Simulation summary

We ran r2SCAN meta-GGA on Mg4Pd3Sb4 [P-43m] and found that its ρ_calc is 6.17 g/cm3, its energy above the convex hull of competing phases is 39 meV/atom, its cohesive energy Ec is 3.25 eV/atom and its DOS at the Fermi level is 0.44 per eV per atom.
We ran r2SCAN meta-GGA on Pd4S [P-421c] and found that its ρ_calc is 10.20 g/cm3, its energy above the convex hull of competing phases is -2 meV/atom, its cohesive energy Ec is 4.09 eV/atom and its DOS at the Fermi level is 0.49 per eV per atom. When it is measured, the density is 10.27 g/cm³ (single crystal, 298 K).